the reaction SiHCH3* → SiCH3* + H* on Si-terminated C49-TiSi2(021) (axes a < c < b); harmonic transition-state theory on r2SCAN+rVV10//rev-vdW-DF2 (remark: the same calculation in rev-vdW-DF2 missed its lab check on barriers); log10 k_fwd (s⁻¹) at 200 °C: 10.2; log10 k_fwd (s⁻¹) at 300 °C: 10.9; log10 k_fwd (s⁻¹) at 400 °C: 11.3; log10 kb (s⁻¹ per site, unit coverages) at 300 °C: 6.5
the reaction NHNH* → 2 NH* on Ru(10-15); harmonic transition-state theory on optB88-vdW//rev-vdW-DF2 (remark: the same calculation in rev-vdW-DF2 missed its lab check on barriers); log10 k_fwd (s⁻¹) at 200 °C: 7.6; log10 k_fwd (s⁻¹) at 300 °C: 8.6; log10 k_fwd (s⁻¹) at 400 °C: 9.4; log10 kb (s⁻¹ per site, unit coverages) at 300 °C: -5.0; log10 of the fraction of gas-phase collisions with the surface that lead to reaction at 300 °C: 0.0
CH2CHCH(CH2)O(a) → CH2CHCHCH2(a) + O(a) on the Mo(110) facet; harmonic transition-state theory on rev-vdW-DF2 (remark: this method missed its lab check on barriers); log10 k_fwd (s⁻¹) at 200 °C: 12.5; log10 k_fwd (s⁻¹) at 300 °C: 12.6; log10 k_fwd (s⁻¹) at 400 °C: 12.7; log10 kb (s⁻¹ per site, unit coverages) at 300 °C: -5.0
dissociation of adsorbed AlH2Br into adsorbed AlH2 and an adsorbed Br atom on Al-terminated γ-TiAl(110); harmonic transition-state theory on rev-vdW-DF2 (remark: this method missed its lab check on barriers; a bond is so stretched that an adsorbate may be little more than its pieces); log10 k_fwd (s⁻¹) at 200 °C: 7.8; log10 k_fwd (s⁻¹) at 300 °C: 8.7; log10 k_fwd (s⁻¹) at 400 °C: 9.3
the reaction NH3* → NH2* + H* on Rh(111) precovered with 1.9 (Cp) per nm², 1.57 nm² cell; harmonic transition-state theory on optB88-vdW//rev-vdW-DF2 (remark: the same calculation in rev-vdW-DF2 missed its lab check on clean surfaces' barriers); log10 k_fwd (s⁻¹) at 200 °C: 1.4; log10 k_fwd (s⁻¹) at 300 °C: 3.4; log10 k_fwd (s⁻¹) at 400 °C: 4.8; log10 kb (s⁻¹ per site, unit coverages) at 300 °C: 4.4; log10 of the reactive sticking coefficient at 300 °C, neglecting site blocking by the layer: -4.8
reaction cyclo[C(CH2CH3)(SiCl3)CHCHCHCH]* → (EtCp)* + SiCl3* on Ni/Si-terminated NiSi(010) (axes b < a < c); harmonic transition-state theory on RPBE//rev-vdW-DF2 (remark: the barrier may be too low, as DFT didn't follow the whole path); log10 k_fwd (s⁻¹) at 200 °C: -5.6; log10 k_fwd (s⁻¹) at 300 °C: -2.0; log10 k_fwd (s⁻¹) at 400 °C: 0.5; log10 kb (s⁻¹ per site, unit coverages) at 300 °C: -7.8; log10 of the fraction of gas-phase collisions with the surface that lead to reaction at 300 °C: -18.6
Br atom transfer from adsorbed NbBr5 to the Si-terminated NbSi2(10-12) surface, leaving NbBr4*; harmonic transition-state theory on optB88-vdW//rev-vdW-DF2 (remark: the same calculation in rev-vdW-DF2 missed its lab check on barriers; it probably has a faster way to split); log10 k_fwd (s⁻¹) at 200 °C: 11.3; log10 k_fwd (s⁻¹) at 300 °C: 11.6; log10 k_fwd (s⁻¹) at 400 °C: 11.8; log10 kb (s⁻¹ per site, unit coverages) at 300 °C: 3.0; log10 of the fraction of gas-phase collisions with the surface that lead to reaction at 300 °C: 0.0
reaction Mo((CH3)3CN)2(N(CH3)2)2* → Mo(CH3C(CH2)(CH3)N)((CH3)3CN)(N(CH3)2)2* + H* on Si-terminated hexagonal MoSi2(10-11); harmonic transition-state theory on rev-vdW-DF2 (remark: this method missed its lab check on barriers; a lower path, on which other bonds change too, may exist); log10 k_fwd (s⁻¹) at 200 °C: -1.7; log10 k_fwd (s⁻¹) at 300 °C: 0.8; log10 k_fwd (s⁻¹) at 400 °C: 2.6; log10 kb (s⁻¹ per site, unit coverages) at 300 °C: -4.8; log10 of the fraction of gas-phase collisions with the surface that lead to reaction at 300 °C: -3.9